Simulation summary

rev-vdW-DF2 gives the (100) surface plane of Co$_3$Ni in Pmmn (7.9 Å film) a work function of 5.3 eV.
HSEsol+SOC gives the (001) surface plane of PbAl$_2$TiO$_6$ in C2/c (8.3 Å film) an ionization energy of 6.7 eV.